Computed values

r2SCAN+D4 predicts that Bi1 Br1 Hg1 O2 [P2_1/m] has a crystal density of 8.33 g/cm3 and a formation energy ΔE_cp relative to the most competing phases of 16 meV per atom.

DFT-r2SCAN gives ordered Cs0.25Li0.75F [P-62c] a crystal density of 3.11 g/cm3, a formation energy ΔE_cp relative to the most competing phases of 44 meV per atom and a cohesive energy E_c of 4.17 eV per atom.